Computed values

PtRhMg2 in Fm-3m, cubic by r2SCAN → compression modulus 135 GPa
Mo2WMgSe6 in Cmcm, orthorhombic by r2SCAN+rVV10 → total magnetic moment per atom 0.0 μB per atom
(10-12) CoFeMn surface in P-3m1, trigonal by r2SCAN → surface energy γ 2.2 J/m2
Nb4Sr6O15 in P-1, triclinic by r2SCAN → D_calc 5.47 g/cc, cohesive energy 6.28 eV atom⁻¹, electronic DOS g(EF) 0.177 per eV per atom
ScSiTe3 in R-3, rhombohedral by r2SCAN+rVV10 → D_calc 4.96 g/cc, formation energy ΔEcp relative to the most competing phases -35 meV per atom, cohesive energy 4.11 eV atom⁻¹
CuNbO2(CO3) in Pccn by r2SCAN → calculated min. direct gap 0.43 eV
AuV2Ge in P4, tetragonal by r2SCAN → ΔEf -0.2 eV atom⁻¹
Sc2V2O7 in Fd-3m by HSE06 → calculated Eg 2.2 eV
Ir2SiO6 in Pnma, orthorhombic by r2SCAN → D_calc 8.56 g/cc, formation energy ΔEcp relative to the most competing phases 221 meV per atom, cohesive energy 5.41 eV atom⁻¹, electronic DOS g(EF) 0.11 per eV per atom
RuCrO5 in P-1, triclinic by r2SCAN+rVV10 → ΔEf -1.4 eV atom⁻¹
Bi2UO6 in Pca21 by r2SCAN → compression modulus 41 GPa
VSnYS5 in P21/m, monoclinic by r2SCAN+rVV10 → maximum on-site magnetic moment 1.73 Bohr magnetons, magnitude of the spin polarization at the Fermi level 0.00 %, energy gain of the FM state over the most stable alternative spin configuration -15 meV per magnetic atom